gas-phase reaction IrBr4 → IrBr3 + Br by CCSD(T)//PBE0-D3(BJ) (remark: not checked against measurements; a ground state's spin is unsure; the program warned about an electronic state) -> bond dissociation enthalpy at 298 K 174.4 kJ/mol
gas-phase reaction RhCl3 → RhCl2 + Cl by CCSD(T)//PBE0-D3(BJ) (remark: not checked against measurements; a ground state's spin is unsure; the program warned about an electronic state) -> bond dissociation enthalpy at 298 K 201.4 kJ/mol